| Formula | Case | Functional | Remark | Mean Cl-Ge ICOHP (added Cl bonded to 1 Ge) [eV] | Mean Cl-Ge bond order ICOBI (added Cl bonded to 1 Ge) |
|---|---|---|---|---|---|
| Ge(110), with one H on each top Ge atom, after replacing 2.2 H per nm² by Cl | 1.36 nm² cell | r²SCAN+rVV10 | from a provisional projection | -5.83 | 0.83 |